interstitial H at the Σ5 (310)[001] symmetric tilt grain boundary in diamond-cubic Si, charge 0, one solute atom per 0.94 nm² by DFT (PBEsol) (remark: not checked against measurements) -> lowest segregation energy, referenced to an interstitial site in bulk Si (negative values favour segregation) -0.40 eV